Calculated properties

Li5Ni5Sn2O12 (C2) by HSE06, on the structure from r²SCAN+U, of the electrons alone, at long wavelengths => birefringence magnitude 0.238, refr. index 2.143
Li2ZnSiSe4 (I-4) by r²SCANh, of the electrons alone, at long wavelengths => birefringence magnitude 0.063, refr. index 2.207
LuVO3 perovskite by HSE06, on the structure from r²SCAN+U, of the electrons alone, at long wavelengths => birefringence magnitude 0.055, refr. index 2.169
LaPaSe4 (R-3m) by r²SCANh, of the electrons alone, at long wavelengths => birefringence magnitude 0.110, refr. index 3.028